transition-state theory on optB88-vdW//r2SCAN+rVV10 predicts that the reaction C3H9Si* + H2O → C3H10OSi + H* at a full inhibitor layer of (dimethylamino)trimethylsilane (bound by SiMe3(NMe2) + H* → SiC3H9* + C2H7N; 2.8 per nm²) on wurtzite-structure (B4) CoO(0001) with 5.7 bridging OH per nm², standing in for the native oxide of cobalt (10 Pa gas pressure, 1.40 nm² cell) (remark: r2SCAN+rVV10 missed its lab check on layers' densities and losses; a higher saddle may lie on the way; a lower path may exist; includes a rearrangement of the surface; the saddle covers only part of the step; this method nearly closes the oxide's gap; with estimated vibrations) has a log10 of the net rate per site in s⁻¹, ignoring competing reactions (150 °C) of -10.0, a log10 of the net rate per site in s⁻¹, ignoring competing reactions (250 °C) of -8.0, a log10 of the net rate per site in s⁻¹, ignoring competing reactions (350 °C) of -6.7 and a log10 of the net rate per site in s⁻¹, ignoring competing reactions (450 °C) of -5.7.
transition-state theory on rev-vdW-DF2//r2SCAN+rVV10 gives the reaction HfCl4 → HfCl3* + Cl* at a full inhibitor layer of HCOOH (bound by HCOOH + OH* → CHO2* + H2O; 6.7 per nm²) on a-HfO$_2$ with a surface OH coverage of 6.7 per nm² (10 Pa gas pressure, 1.19 nm² cell) (remark: not checked against measurements; from a constrained structure, not a true saddle; one patch of a glass that a learned potential made; other bonds change too; the product can fall back, so it assumes a further step that takes 1 s; with estimated vibrations) a log10 of the net rate per site in s⁻¹, ignoring competing reactions (150 °C) of -21.1, a log10 of the net rate per site in s⁻¹, ignoring competing reactions (250 °C) of -19.7 and a log10 of the net rate per site in s⁻¹, ignoring competing reactions (350 °C) of -18.7.
transition-state theory on r2SCAN+rVV10 predicts that the reaction CH3O3S* + H2 → MeSO3H + H* at a full inhibitor layer of methanesulfonic acid (bound by MeSO3H → CH3SO3* + ½ H2; 5.6 per nm²) on bare TiN(100) surface (10 Pa gas pressure, 1.78 nm² cell) (remark: this method missed its lab check on layers' densities and losses) has a log10 of the net rate per site in s⁻¹, ignoring competing reactions (150 °C) of -31.3, a log10 of the net rate per site in s⁻¹, ignoring competing reactions (250 °C) of -23.6, a log10 of the net rate per site in s⁻¹, ignoring competing reactions (350 °C) of -18.8 and a log10 of the net rate per site in s⁻¹, ignoring competing reactions (450 °C) of -15.7.
transition-state theory on HSE06-D3(BJ)//r2SCAN+rVV10 predicts that the reaction Ge-H* + Si2H6 → Ge-SiH2(SiH3)* + H2 on 2×1-reconstructed Ge(100) with both atoms of each dimer terminated by one H apiece (10 Pa gas pressure, 1.28 nm² cell) (remark: r2SCAN+rVV10 missed its lab check on sticking probabilities; other bonds change too) has a log10 of the net rate per site in s⁻¹, ignoring competing reactions (150 °C) of -14.7, a log10 of the net rate per site in s⁻¹, ignoring competing reactions (250 °C) of -11.5, a log10 of the net rate per site in s⁻¹, ignoring competing reactions (350 °C) of -9.4 and a log10 of the net rate per site in s⁻¹, ignoring competing reactions (450 °C) of -7.8.